DFT results

Li2Pb3USe6 (space group C2/m) by r²SCAN+rVV10 → mean electron effective mass 11.00 electron masses
KSb3O5 (space group P21/c) by r2SCAN → mean electron effective mass 2.10 electron masses